DFT results

According to RPBE//rev-vdW-DF2, CHCH₂CH₂C* → CCH₂CH₂C* + H* on Ir(211) (remark: not checked against measurements) has a reaction energy for separately adsorbed reactants and products of -0.42 eV.